Task: estimate the r2SCAN+rVV10 result for Ba₂Ga₇Sn in P4mm.
Answer: surface energy of the lowest termination of the easiest face 0.49 J/m² and work function of the lowest termination of the easiest face 3.75 eV

Q: What does DFT (r2SCAN) give for Ba₃Al₂Si₂ in Immm?
A: The magnetic moment is 0.00 μB/atom.